First-principles data

RbKCaH4(100) surface [I4mm, tetragonal], 11.0 Å thick film by PET-OMAD-S (machine-learned potential) -> γ_surf 0.28 J/m2
CsH2N(010) surface [P2_1/m, monoclinic], 10.4 Å thick film by PBEsol+D3(BJ) (remark: doubtful: it includes the strain energy of another functional's geometry) -> γ_surf 0.26 J/m2
Ba2Au2Sn(100) surface [Immm, orthorhombic], 4.8 Å thick film by DFT (PBEsol) -> γ_surf 0.59 J/m2
Pd6BBi2(111) surface [Fm-3m, cubic], 9.6 Å thick film by PET-OMAD-S (machine-learned potential) -> γ_surf 0.77 J/m2
SrPt2GaAl(100) surface [I-4m2, tetragonal], 10.5 Å thick film by DFT (PBEsol) -> γ_surf 1.18 J/m2
MgCd3HgTe5(010) surface [Cm, monoclinic], 9.2 Å thick film by WC (remark: doubtful: it includes the strain energy of another functional's geometry) -> γ_surf 0.32 J/m2
MgNb2Ir2(100) surface [P4/mbm, tetragonal], 7.6 Å thick film by HSEsol (remark: doubtful: it includes the strain energy of another functional's geometry) -> γ_surf 2.87 J/m2
CaYZn4(100) surface [Immm, orthorhombic], 8.8 Å thick film by PET-OMat-S (machine-learned potential) -> γ_surf 0.96 J/m2
Sr5Ca2(001) surface [C2/m, monoclinic], 9.1 Å thick film by r²SCAN+D4 -> γ_surf 0.49 J/m2
CoMnS3 [P21/m], (100) surface, 11.3 Å film by PBEsol+SOC -> γ_surf 0.80 J/m2
MnCo5Ga4(110) surface [P4/mmm, tetragonal], 6.0 Å thick film by DFT (PBEsol) -> γ_surf 1.97 J/m2
Ca3SnSe4(110) surface [P4/mmm, tetragonal], 8.8 Å thick film by HSE03 (remark: doubtful: it includes the strain energy of another functional's geometry) -> γ_surf 0.35 J/m2